Simulation summary

We ran PBEsol on Mg4ZnSeTe4 [Cm] (+2.25% equibiaxial strain in (001), other strain components zero) and found that its me* is 0.15 m₀.

We ran r2SCAN on Zn4SSe2Te [C222] and found that its me* is 0.14 m₀.

We ran HSE12s on CH4N2Se [P-42_1m] and found that its me* is 1.66 m₀.

When C6H18Cr2N12 [R-3] (+0.8% axial strain in the [1-100] direction) is calculated with HSE06, the me* is 3.01 m₀.

We ran LDA on Na2ScSbSe2S2 [P2/m] and found that its me* is 0.77 m₀.

We ran HSE06 on tetragonal AgGaS2 (-1.6% (100) biaxial strain) and found that its me* is 0.19 m₀.

We ran HISS on C34H54Se2 [P-1] (remark: doubtful) and found that its me* is 5.08 m₀.

When RbMgNaTe2 [I-4m2] is calculated with WC, the me* is 0.20 m₀.

We ran GAM on MgLa2ZrO6 [R-3] (+1% (0001) biaxial strain) (remark: doubtful) and found that its me* is 8.66 m₀.

We ran PBEsol on La6BiSbS6 [Cm] and found that its me* is 0.45 m₀.

We ran r2SCAN on CaAg2SnS4 [I222] and found that its me* is 0.34 m₀.

When Si4H8N2S2 [C2/c] is calculated with LDA, the me* is 1.10 m₀.

When Bi2YInO6 [Pc] (+2.4% biaxial strain in the (001) plane, other dimensions held) is calculated with r2SCAN (remark: doubtful), the me* is 0.67 m₀.

When CaZrSeO6 [P312] (-0.8% biaxial strain in the (11-20) plane) is calculated with r2SCAN, the me* is 0.57 m₀.

We ran r2SCAN on BaYCuTe2Se [Cmc2_1] and found that its me* is 0.57 m₀.

In experiments on Kr (solid, Fm-3m) at ambient pressure, the electron mass is 0.5 m_e (from Wannier series of methyl iodide impurity, impurity absorption spectra). When Kr [Fm-3m] (at a pressure of 6 GPa) is calculated with LDA, the me* is 0.34 m₀.

When CB4Cl6O [R3m] is calculated with r2SCAN (remark: doubtful: the result may have an error that comes from the set-up or the analysis), the me* is 2.79 m₀.

When Cu4P3Te4 [P-1] is calculated with r2SCAN, the me* is 0.46 m₀.

When InAl3STe5 [Cm] (at a pressure of 4.5 GPa) is calculated with r2SCAN+rVV10 (remark: doubtful: the result may have an error that comes from the set-up or the analysis), the me* is 0.25 m₀.

When C6Cl4BrNO [P2_1] is calculated with LDA, the me* is 4.72 m₀.

We ran HSE06+D3 on NbF5 [P4/n] and found that its me* is 3.33 m₀.

When CaBi2TiO6 [R3] (at a pressure of 4 GPa) is calculated with PBEsol (remark: doubtful), the me* is 1.23 m₀.

When C8H16N2O8S2 [P-1] (-0.5% axial strain in the [001] direction) is calculated with HISS, the me* is 3.66 m₀.

We ran r2SCAN on PbCa3S4 [Cmmm] and found that its me* is 0.49 m₀.